According to r²SCAN, monoclinic sodium yttrium bismuth sulfide (Na3YBi2S6) (C2/m, no. 12) has a cell volume per atom of 23.5 Å³/atom.